First-principles data

HSE06 on r2SCAN geometries predicts that an O atom (bonded to 1 In and 2 Ga; 2.71 Å from the defect) at an O vacancy holding one H (charge -1; as H on metal; the missing O was bonded to 2 In and 1 Zn; nearest metals In at 1.8 Å, In at 1.9 Å, Zn at 2.2 Å, Ga at 3.3 Å and Zn at 3.5 Å) in a-InGaZnO₄ (cooling rate 3 K/ps) (remark: such values missed their lab check; a learned potential made the glass; it may ionize in a larger cell; metals trap two of the electrons, and in HSE06 such forms are almost never as stable as charge +1) has a quadrupole coupling C_Q of ¹⁷O of 5.81 MHz.
HSE06 on r2SCAN geometries predicts that an O atom (bonded to 3 Ga and 1 Zn; 2.61 Å from the defect) at an O vacancy (charge 0; the missing O was bonded to 2 Ga and 1 Zn; nearest metals Ga at 1.6 Å, Zn at 1.7 Å, Ga at 2.2 Å, Ga at 2.6 Å and In at 3.3 Å) in amorphous indium gallium zinc oxide with an atomic ratio of In:Ga:Zn = 1:4:1 (remark: such values missed their lab check; a learned potential made the glass) has a quadrupole coupling C_Q of ¹⁷O of -2.98 MHz.
LAK on r2SCAN geometries predicts that an O atom (bonded to 3 Ga; 3.01 Å from the defect) at interstitial H (charge +1; as a hydroxyl; nearest metals Ga at 2.4 Å, Ga at 2.4 Å, Ga at 2.8 Å, Ga at 3.0 Å and Ga at 3.1 Å) in amorphous Ga-Zn oxide (Ga:Zn = 5:1) (remark: such values missed their lab check; a learned potential made the glass) has a quadrupole coupling C_Q of ¹⁷O of 4.24 MHz.
HSE06 on r2SCAN geometries gives an O atom (bonded to 2 In and 1 Ga; 3.18 Å from the defect) at interstitial H (charge +1; as a hydroxyl; nearest metals Zn at 2.2 Å, In at 2.4 Å, In at 2.6 Å, Ga at 2.6 Å and In at 2.9 Å) in amorphous indium gallium zinc oxide with an atomic ratio of In:Ga:Zn = 3:1:1 (remark: such values missed their lab check; a learned potential made the glass) a quadrupole coupling C_Q of ¹⁷O of 6.00 MHz.
HSE06 on r2SCAN geometries gives an O atom (bonded to 4 In; 3.53 Å from the defect) at interstitial H (charge +1; as a hydroxyl; nearest metals In at 2.7 Å, In at 2.7 Å, In at 2.8 Å, In at 2.9 Å and In at 3.0 Å) in amorphous ternary oxide containing indium and gallium in a mole ratio of 3 to 1 (remark: such values missed their lab check; a learned potential made the glass; includes a lasting rearrangement of the glass) a quadrupole coupling C_Q of ¹⁷O of -1.24 MHz.
HSE06 on r2SCAN geometries predicts that an O atom (bonded to 3 In and 1 Ga; 2.60 Å from the defect) at an O vacancy holding one H (charge +1; as H on metal; the missing O was bonded to 1 In, 2 Ga and 1 Zn; nearest metals Ga at 1.8 Å, In at 2.0 Å, Ga at 2.6 Å, Zn at 3.1 Å and Ga at 3.2 Å) in amorphous indium gallium zinc oxide with an atomic ratio of In:Ga:Zn = 3:2:1 (remark: such values missed their lab check; a learned potential made the glass) has a quadrupole coupling C_Q of ¹⁷O of 1.63 MHz.
HSE06 on r2SCAN geometries gives an O atom (bonded to 1 In and 3 Zn; 3.09 Å from the defect) at two interstitial H from a split H2 (charge 0; as one H on metal and a hydroxyl; the metals nearest to either H are Zn at 1.6 Å, Zn at 1.7 Å, Zn at 2.5 Å, Zn at 2.5 Å and In at 2.7 Å) in amorphous ternary oxide containing indium and zinc in a mole ratio of 1 to 3 (remark: such values missed their lab check; a learned potential made the glass; includes a lasting rearrangement of the glass) a quadrupole coupling C_Q of ¹⁷O of -2.28 MHz.
r2SCAN predicts that an O atom (bonded to 1 Ga and 3 Zn; 3.12 Å from the defect) at an O vacancy with one H 4.0 Å away (charge -1; as H on metal; the missing O was bonded to 1 Ga and 2 Zn; the metals nearest to the vacant site are Zn at 1.4 Å, Zn at 1.7 Å, Ga at 2.1 Å, Ga at 3.1 Å and Zn at 3.2 Å) in amorphous ternary oxide containing gallium and zinc in a mole ratio of 1 to 2 (remark: such values missed their lab check; a learned potential made the glass; metals trap two of the electrons, and in HSE06 such forms are almost never as stable as charge +1) has a quadrupole coupling C_Q of ¹⁷O of -2.70 MHz and a field-gradient asymmetry η of 0.75.
HSE06 on r2SCAN geometries gives an O atom (bonded to 2 Ga and 1 Zn; 2.58 Å from the defect) at an O vacancy holding two H (charge 0; as two H on metals; the missing O was bonded to 2 Ga and 1 Zn; nearest metals Ga at 1.7 Å, Ga at 2.0 Å, Zn at 2.4 Å, Zn at 3.0 Å and Zn at 3.3 Å) in amorphous ternary oxide containing gallium and zinc in a mole ratio of 1 to 1 (remark: such values missed their lab check; a learned potential made the glass) a quadrupole coupling C_Q of ¹⁷O of 4.61 MHz.
LAK on r2SCAN geometries gives an O atom (neighbours Ga at 1.83 Å (which has 3 O), Ga at 1.90 Å (4 O), In at 2.15 Å (5 O); 3.0 Å from the defect) at an O vacancy holding one H (charge +1; as H on metal; the missing O was bonded to 3 Ga; nearest metals Ga at 1.9 Å, Ga at 2.2 Å, Ga at 2.5 Å, Ga at 3.4 Å and Ga at 3.4 Å) in amorphous ternary oxide containing indium and gallium in a mole ratio of 1 to 5 (remark: such values missed their lab check; a learned potential made the glass; includes a lasting rearrangement of the glass) a quadrupole coupling C_Q of ¹⁷O of 4.16 MHz and a field-gradient asymmetry η of 0.67.
LAK on r2SCAN geometries predicts that an O atom (neighbours Ga at 1.83 Å (which has 4 O), Zn at 2.02 Å (4 O), In at 2.09 Å (5 O); 2.58 Å from the defect) at an O vacancy (charge +2; the missing O was bonded to 2 In, 1 Ga and 1 Zn; nearest metals Zn at 2.2 Å, Ga at 2.3 Å, In at 2.5 Å, In at 2.5 Å and Ga at 3.2 Å) in amorphous indium gallium zinc oxide with an atomic ratio of In:Ga:Zn = 4:1:1 (remark: such values missed their lab check; a learned potential made the glass; includes a lasting rearrangement of the glass) has a quadrupole coupling C_Q of ¹⁷O of 5.30 MHz and a field-gradient asymmetry η of 0.53.
HSE06 on r2SCAN geometries predicts that an O atom (bonded to 4 In; 2.37 Å from the defect) at an O vacancy holding one H (charge +1; as H on metal; the missing O was bonded to 4 In and 1 Zn; nearest metals Zn at 2.1 Å, In at 2.3 Å, In at 2.3 Å, In at 2.5 Å and In at 2.7 Å) in amorphous ternary oxide containing indium and zinc in a mole ratio of 2 to 1 (remark: such values missed their lab check; a learned potential made the glass) has a quadrupole coupling C_Q of ¹⁷O of 3.42 MHz.
LAK on r2SCAN geometries gives an O atom (bonded to 2 In and 1 Ga; 2.92 Å from the defect) at an O vacancy holding one H (charge -1; as H on metal; the missing O was bonded to 3 Ga; nearest metals Ga at 1.6 Å, In at 2.2 Å, Ga at 2.3 Å, Ga at 2.9 Å and Ga at 3.4 Å) in amorphous In-Ga oxide (In:Ga = 1:2) (remark: such values missed their lab check; a learned potential made the glass; metals trap two of the electrons, and in HSE06 such forms are almost never as stable as charge +1) a quadrupole coupling C_Q of ¹⁷O of -3.73 MHz.
HSE06 on r2SCAN geometries gives an O atom (bonded to 3 Zn; 3.19 Å from the defect) at an O vacancy with one H 2.2 Å away (charge -1; as H on metal; the missing O was bonded to 4 Zn; the metals nearest to the vacant site are Zn at 1.6 Å, Zn at 1.6 Å, Zn at 1.9 Å, Zn at 2.3 Å and Zn at 3.4 Å) in amorphous In-Zn oxide (In:Zn = 1:5) (remark: such values missed their lab check; a learned potential made the glass; it may ionize in a larger cell; metals trap two of the electrons, and in HSE06 such forms are almost never as stable as charge +1) a quadrupole coupling C_Q of ¹⁷O of 4.99 MHz.
LAK on r2SCAN geometries predicts that an O atom (bonded to 4 Zn; 3.15 Å from the defect) at an O vacancy holding two H (charge +2; as one H on metal and a hydroxyl; the missing O was bonded to 4 Zn; nearest metals Zn at 1.9 Å, Zn at 2.0 Å, Zn at 2.4 Å, Zn at 2.7 Å and Zn at 3.5 Å) in amorphous ternary oxide containing gallium and zinc in a mole ratio of 1 to 5 (remark: such values missed their lab check; a learned potential made the glass) has a quadrupole coupling C_Q of ¹⁷O of -2.44 MHz.
LAK on r2SCAN geometries predicts that an O atom (bonded to 2 Ga and 1 Zn; 3.37 Å from the defect) at interstitial H (charge -1; as H on metal; nearest metals Ga at 1.5 Å, Zn at 2.3 Å, Ga at 3.1 Å, Ga at 3.2 Å and Ga at 3.2 Å) in amorphous indium gallium zinc oxide with an atomic ratio of In:Ga:Zn = 1:2:1 (remark: such values missed their lab check; a learned potential made the glass; usually not the lowest form at this charge) has a quadrupole coupling C_Q of ¹⁷O of -3.30 MHz.
LAK on r2SCAN geometries predicts that an O atom (bonded to 4 Zn; 3.66 Å from the defect) at interstitial H (charge -1; as a hydroxyl; nearest metals Zn at 2.2 Å, Zn at 2.4 Å, In at 2.5 Å, Zn at 2.7 Å and In at 2.7 Å) in amorphous In-Ga-Zn oxide (In:Ga:Zn = 5:1:6) (remark: such values missed their lab check; a learned potential made the glass; it may ionize in a larger cell; metals trap two of the electrons, and in HSE06 such forms are almost never as stable as charge +1) has a quadrupole coupling C_Q of ¹⁷O of 1.83 MHz.
r2SCAN predicts that an O atom (bonded to 1 In and 2 Zn at 1.93 to 2.00 Å) in amorphous indium gallium zinc oxide with an atomic ratio of In:Ga:Zn = 1:3:6 (defect-free, quenched sample 8) (remark: such values missed their lab check; a learned potential made the glass) has a quadrupole coupling C_Q of ¹⁷O of 4.97 MHz and a field-gradient asymmetry η of 0.81.
r2SCAN gives an O atom (bonded to 1 In and 2 Ga; 2.53 Å from the defect) at interstitial H (charge -1; as H on metal; nearest metals Ga at 1.6 Å, In at 2.5 Å, In at 2.8 Å, In at 3.0 Å and Ga at 3.2 Å) in amorphous ternary oxide containing indium and gallium in a mole ratio of 2 to 1 (remark: such values missed their lab check; a learned potential made the glass; usually not the lowest form at this charge; the sign means little, as η is near 1) a quadrupole coupling C_Q of ¹⁷O of -5.36 MHz and a field-gradient asymmetry η of 0.96.
HSE06 on r2SCAN geometries predicts that an O atom (bonded to 2 Ga and 1 Zn; 2.69 Å from the defect) at an O vacancy (charge 0; the missing O was bonded to 3 Ga; nearest metals Ga at 1.3 Å, Ga at 1.8 Å, Ga at 2.9 Å, Zn at 3.4 Å and Ga at 3.5 Å) in amorphous ternary oxide containing gallium and zinc in a mole ratio of 2 to 1 (remark: such values missed their lab check; a learned potential made the glass; includes a lasting rearrangement of the glass; the sign means little, as η is near 1) has a quadrupole coupling C_Q of ¹⁷O of -5.18 MHz.
r2SCAN gives an O atom (bonded to 2 Ga; 2.78 Å from the defect) at interstitial H (charge -1; as H on metal; nearest metals Ga at 1.6 Å, Ga at 2.0 Å, Ga at 3.1 Å, Ga at 3.6 Å and Ga at 3.6 Å) in amorphous-phase Ga₂O₃ (remark: such values missed their lab check; a learned potential made the glass; usually not the lowest form at this charge; the sign means little, as η is near 1) a quadrupole coupling C_Q of ¹⁷O of -4.70 MHz and a field-gradient asymmetry η of 0.90.
LAK on r2SCAN geometries gives an O atom (bonded to 1 In and 2 Ga; 3.03 Å from the defect) at interstitial H (charge -1; as H on metal; nearest metals Zn at 1.6 Å, Zn at 1.8 Å, In at 2.6 Å, Ga at 3.1 Å and Ga at 3.4 Å) in amorphous In-Ga-Zn oxide (In:Ga:Zn = 2:3:1) (remark: such values missed their lab check; a learned potential made the glass; usually not the lowest form at this charge; includes a lasting rearrangement of the glass) a quadrupole coupling C_Q of ¹⁷O of 4.06 MHz.
LAK on r2SCAN geometries gives an O atom (bonded to 2 In, 1 Ga and 1 Zn; 3.72 Å from the defect) at an O vacancy (charge +2; the missing O was bonded to 2 In and 2 Zn; nearest metals In at 2.3 Å, In at 2.5 Å, Zn at 2.5 Å, Zn at 2.7 Å and Zn at 2.8 Å) in amorphous indium gallium zinc oxide with an atomic ratio of In:Ga:Zn = 5:1:3 (remark: such values missed their lab check; a learned potential made the glass; includes a lasting rearrangement of the glass; the sign means little, as η is near 1) a quadrupole coupling C_Q of ¹⁷O of 0.97 MHz.
HSE06 on r2SCAN geometries gives an O atom (bonded to 2 In and 1 Zn; 3.71 Å from the defect) at two interstitial H from a split H2 (charge 0; as one H on metal and a hydroxyl; the metals nearest to either H are Zn at 1.6 Å, In at 2.7 Å, In at 2.8 Å, Zn at 2.8 Å and In at 3.1 Å) in amorphous indium gallium zinc oxide with an atomic ratio of In:Ga:Zn = 2:1:2 (remark: such values missed their lab check; a learned potential made the glass; the sign means little, as η is near 1) a quadrupole coupling C_Q of ¹⁷O of -5.04 MHz.
HSE06 on r2SCAN geometries predicts that an O atom (bonded to 2 In and 2 Zn at 1.99 to 2.18 Å) (the higher in coupling of 2 such) in amorphous indium gallium zinc oxide with an atomic ratio of In:Ga:Zn = 2:1:3 (defect-free, quenched sample 4) (remark: such values missed their lab check; a learned potential made the glass) has a quadrupole coupling C_Q of ¹⁷O of 3.23 MHz.
HSE06 on r2SCAN geometries gives an O atom (bonded to 4 In; 2.66 Å from the defect) at an O vacancy holding two H (charge +2; as one H on metal and a hydroxyl; the missing O was bonded to 4 In; nearest metals In at 2.1 Å, In at 2.1 Å, In at 2.4 Å, In at 2.6 Å and In at 3.5 Å) in amorphous In2O3 (remark: such values missed their lab check; a learned potential made the glass) a quadrupole coupling C_Q of ¹⁷O of -1.86 MHz.
r2SCAN gives an O atom (bonded to 1 In, 1 Ga and 2 Zn; to 1 In and 2 Zn without the defect; 2.49 Å from the defect) at an O vacancy with one H 4.8 Å away (charge -1; as H on metal; the missing O was bonded to 1 In and 2 Zn; the metals nearest to the vacant site are In at 1.4 Å, Zn at 2.0 Å, Zn at 2.5 Å, Zn at 3.1 Å and Zn at 3.3 Å) in amorphous indium gallium zinc oxide with an atomic ratio of In:Ga:Zn = 1:1:2 (remark: such values missed their lab check; a learned potential made the glass; metals trap two of the electrons, and in HSE06 such forms are almost never as stable as charge +1) a quadrupole coupling C_Q of ¹⁷O of -1.60 MHz and a field-gradient asymmetry η of 0.24.
LAK on r2SCAN geometries gives an O atom (bonded to 4 In; 3.87 Å from the defect) at interstitial H (charge +1; as a hydroxyl; nearest metals In at 2.7 Å, Zn at 2.7 Å, In at 2.8 Å, In at 2.9 Å and In at 3.2 Å) in amorphous ternary oxide containing indium and zinc in a mole ratio of 5 to 1 (remark: such values missed their lab check; a learned potential made the glass; includes a lasting rearrangement of the glass) a quadrupole coupling C_Q of ¹⁷O of 1.84 MHz.
r2SCAN gives an O atom (bonded to 2 In and 2 Zn at 2.04 to 2.19 Å) in amorphous In-Zn oxide (In:Zn = 1:2) (defect-free, quenched sample 4) (remark: such values missed their lab check; a learned potential made the glass) a quadrupole coupling C_Q of ¹⁷O of 3.20 MHz and a field-gradient asymmetry η of 0.03.
r2SCAN predicts that an O atom (bonded to 3 In and 1 Ga; 2.46 Å from the defect) at an O vacancy (charge 0; the missing O was bonded to 3 In and 1 Ga; nearest metals Ga at 1.6 Å, In at 2.1 Å, In at 2.3 Å, In at 2.6 Å and In at 3.2 Å) in amorphous In-Ga oxide (In:Ga = 1:1) (remark: such values missed their lab check; a learned potential made the glass) has a quadrupole coupling C_Q of ¹⁷O of 3.99 MHz and a field-gradient asymmetry η of 0.32.
r2SCAN gives an O atom (bonded to 3 In and 1 Ga at 1.93 to 2.22 Å) in amorphous indium gallium zinc oxide with an atomic ratio of In:Ga:Zn = 2:1:1 (defect-free, quenched sample 8) (remark: such values missed their lab check; a learned potential made the glass) a quadrupole coupling C_Q of ¹⁷O of -2.04 MHz and a field-gradient asymmetry η of 0.79.